formula	symmetry	case	theory	remark	result
SrPb2O2Cl2	#12	neutral Sr(Pb), 28-atom cell, chemical potentials of the pure elements	r²SCAN+rVV10	-	defect formation energy -3.79 eV
Al3B2N5	R3m	neutral Al vacancy (site 2 of 3), 40-atom cell	HSE	doubtful: the moment doesn't fit the electron count, so bands are partly filled on this k-mesh	calculated widest gap near the Fermi level 1.332 eV; calculated gap between filled and empty levels 0.000 eV; net spin moment of the cell 1.5 μB; largest spin moment on one atom 0.632 μB
PuTe	Fm-3m	(110) surface, 4.3 Å film	PBEsol+SOC	-	net moment 2.85 μB/atom
(10-10)-oriented Ti6Pb2O surface	#164	15.4 Å thin film	HSE	doubtful: it includes the strain energy of another functional's geometry	surface energy 1.38 J/m2
(10-10)-oriented La3NiIn3Ge2 surface	#189	19.4 Å thin film	GGA-PBEsol	-	work function 2.93 eV
Sr2AgGeSi2	#69	neutral V(Sr) (next to 2 Ag, 2 Ge and 8 Si), 24-atom cell, chemical potentials of the pure elements	HSE	doubtful: it includes the strain energy of another functional's geometry	defect formation energy 3.54 eV
CaZnSn	Pnma	(001) surface, 11.9 Å film	MACE-MPA-0 (machine-learned potential)	-	surface energy 0.80 J/m2
V8Ga4BC3	#160	-	MS-B86bl	-	density of states within about 0.4 eV of the Fermi level 0.515 states/eV per atom
AlB4N4P	#8	-	PET-OMat-S (machine-learned potential)	-	bulk modulus 258 GPa
(11-20)-oriented CsLuTe2 surface	#194	8.8 Å thin film	r²SCAN	-	electron affinity 2.27 eV
ScZn2Ga2	#139	Al(Ga), sublattice concentration 1/10	r²SCAN	-	substitution energy 0.32 eV
Ta3Mo5	#229	neutral V(Mo) (next to 8 Mo), 32-atom host supercell, Mo-rich regime	HSE	doubtful: it includes the strain energy of another functional's geometry	defect formation energy 5.19 eV
(110)-oriented La2YNi surface	#99	4.9 Å thin film	r²SCAN	-	surface energy 0.71 J/m2
(001)-oriented FeAl3 surface	#136	15.7 Å thin film	HSEsol	-	ionization energy 4.07 eV
tetragonal spinel MnV2O4	#141	Cu(Mn), sublattice concentration 1/4	r²SCAN	not the ground state	density of states within about 0.4 eV of the Fermi level 0.539 states/eV per atom; spin polarisation near the Fermi level 99.24 %; net spin moment of the cell 30 μB; largest spin moment on one atom 4.159 μB
AlAsSiS	#156	sheet, 2-layer	rVV10	doubtful	electron affinity 4.34 eV
Cs2Sb2Al2O7	#164	-	GGA-PBEsol	-	calculated smallest direct gap 3.632 eV
Y2Sc4InN7	#44	neutral V(Sc) (site 2 of 4), 28-atom supercell	GGA-PBEsol	doubtful	net spin moment of the cell 0.301 μB; largest spin moment on one atom 0.120 μB
keatite (SiO2)	#96	Yb(Si) (site 1 of 2), sublattice concentration 1/12	r²SCAN	-	net spin moment of the cell 2 μB; largest spin moment on one atom 1.128 μB
(010)-oriented PdNi2Ge2 surface	#6	5.5 Å thin film	GGA-PBEsol	-	surface energy 1.60 J/m2
Ga4PAsSb2	#25	-	r²SCAN+D3(BJ)	-	calculated widest gap near the Fermi level 0.435 eV; calculated gap between filled and empty levels 0.435 eV
SrHfSb2	#166	-	r²SCAN	-	density of states within about 0.2 eV of the Fermi level 0.172 states/eV per atom; mean Fermi velocity 5.731 10⁵ m/s
HfZrRuCo	#216	-	PBEsol+DMFT	-	largest lasting moment of a d shell in the paramagnet 0.637 μB; largest instantaneous moment of a d shell 1.516 μB; mass enhancement of the quasiparticles 1.927
ZrSnSe4	#11	sheet, 1 monolayer	r²SCAN+rVV10	-	ionization energy 6.20 eV